LiInP in P-3m1 by r2SCAN → E_f -0.57 eV/atom
Cs2ThBr2I4 in C2/m by r2SCAN+D3(BJ)-ATM+SOC → E_f -2.01 eV/atom
ordered CuIn0.5Al0.5Te2 in I-4 by PET-MAD-S 1.6+D3(BJ) (machine-learned potential) → E_f -0.36 eV/atom
LaPtNiAl in R3m by LDA → E_f -0.82 eV/atom
TiPdRhGa in I-4m2 by PET-OMAD-S (machine-learned potential) → E_f -0.78 eV/atom
MgCu4Tl in F-43m by rVV10 → E_f 0.02 eV/atom
SrAuP in P-6m2 by PBEsol → E_f -0.94 eV/atom
GeSbTe3 in R-3 by PBEsol+D3(BJ) → E_f -0.06 eV/atom
TiV2SiC4 in P3m1 by PBEsol → E_f 0.02 eV/atom
Ti2WNi in P4/mmm by LDA → E_f -0.24 eV/atom
Al5Ge in Cmmm by vdW-DF-C09 (remark: doubtful: it includes the strain energy of another functional's geometry) → E_f 0.05 eV/atom
MnP-type ZrTe by OFR2 → E_f -0.99 eV/atom
KGeO6I in P312 by MACE-MPA-0 (machine-learned potential) → E_f -1.27 eV/atom
LiZrRuP in F-43m by SevenNet-0+D3(BJ) (machine-learned potential) → E_f -0.52 eV/atom
Zr2AgSi in P4/mmm by LDA → E_f -0.41 eV/atom
Lu2InBiO6 in R3 by r2SCAN → E_f -2.64 eV/atom
Y10CuAu in I4/mmm by PBEsol → E_f -0.15 eV/atom
Sr4AsSbBr2 in P2/m by vdW-DF3-opt1 → E_f -1.69 eV/atom
PbZnSe2 in Cm by PBEsol → E_f -0.45 eV/atom
Ti3NbMoGe3 in P4mm by PBEsol → E_f -0.29 eV/atom
ordered CaHg0.5Zn1.5O3 in P3m1 by TM (remark: doubtful: it includes the strain energy of another functional's geometry) → E_f -1.59 eV/atom
RhPt2Ge2 in P-3m1 by RPA@r2SCAN → E_f -0.25 eV/atom
La6N4SO in C2/m by r2SCAN → E_f -1.95 eV/atom
As4Se3 in Pnma by LDA → E_f 0.01 eV/atom
HfTi2Li3 in P4/mmm by optB88-vdW (remark: doubtful: it includes the strain energy of another functional's geometry) → E_f 0.48 eV/atom
V3Mo3Ge2Si in P-62m by PBEsol → E_f -0.31 eV/atom
CdHg2Zn2O5 in R3m by r2SCAN+rVV10 (remark: doubtful: it includes the strain energy of another functional's geometry) → E_f -0.95 eV/atom
SnHg4Se5 in I-4 by r2SCAN+SOC → E_f -0.24 eV/atom
CsVBr6 in C2/m by HSE06 → E_f -1.07 eV/atom
Na2TlNbO4 in I-42m by MACE-MPA-0 (machine-learned potential) (remark: doubtful: it relaxed to a cell whose proportions differ from the given one's by over 8%) → E_f -2.06 eV/atom
PbGeSTe in Cm by BLYP (remark: doubtful: it includes the strain energy of another functional's geometry) → E_f -0.23 eV/atom
ordered Hg0.25Cd0.75Se0.75Te0.25 in P3m1 by AM05 (remark: doubtful: it includes the strain energy of another functional's geometry) → E_f -0.46 eV/atom